crystal  space group  functional  result
ZnBeTe₂  P-4m2, tetragonal  HSEsol  high-frequency dielectric constant 7.18; frequency of the lowest Γ-point optical mode 77 cm-1; highest phonon frequency at Γ with the non-analytical term correction 497 cm-1
Ga7BN8  Cm  DFT-r2SCAN  high-frequency dielectric constant 5.44; frequency of the lowest Γ-point optical mode 144 cm-1; highest phonon frequency at Γ with the non-analytical term correction 836 cm-1; average frequency ω_avg of the polar lattice vibrations 521 cm-1